Calculated properties

Q: What does r²SCAN give for the intermetallic SrRh2Zn2(100) surface (space group I4/mmm) (6.4 Å thick film)?
A: The calculated energy gap is 0.00 eV.

Q: What does HSE06 give for the SrSbAsO6(11-20) surface (space group P312) (5.1 Å thick film)?
A: The calculated energy gap is 4.56 eV.

Task: estimate the HSE06 result for the InAlPSb(11-20) surface (space group P3m1) (6.3 Å thick film).
Answer: calculated energy gap 1.21 eV

Task: estimate the r2SCAN+D3(BJ) result for W2Mo3S6Se4 (space group Cm).
Answer: calculated energy gap 1.03 eV

Q: What does HSE06 give for the intermetallic Pt4Zn3Ga(100) surface (space group I4/mmm) (8.0 Å thick film)?
A: The calculated energy gap is 0.00 eV.

Q: What does r2SCAN-L give for the Ti6BP2(10-10) surface (space group P-62m) (22.6 Å thick film)?
A: The calculated energy gap is 0.00 eV.

Task: estimate the HSE06 result for the GaAl2PAs2(100) surface (space group Immm) (3.6 Å thick film).
Answer: calculated energy gap 0.82 eV

When BaTiO3 (P4mm) is measured, the band gap is 3.3 eV.
Task: estimate the HSE06 result for tetragonal BaTiO3.
Answer: calculated energy gap 3.37 eV

Q: What does r²SCAN give for a (10-10)-oriented film of intermetallic Ti2NiAl3 (approximately 9 Å thick, indexed in the ordered unit cell, with Cu on the outermost Al sites)?
A: The calculated energy gap is 0.00 eV.

Q: What does HSE06 give for the (100) surface of SrCaSi4 (space group I-4m2) (8.6 Å film)?
A: The calculated energy gap is 0.00 eV.

Q: What does evGW0@PBEsol give for the cadmium mercury zinc telluride Cd2HgZnTe4 (space group P1)?
A: The calculated energy gap is 0.82 eV.

Task: estimate the MS-PBEl result for K2HgTe2 (space group C2/m).
Answer: calculated energy gap 1.97 eV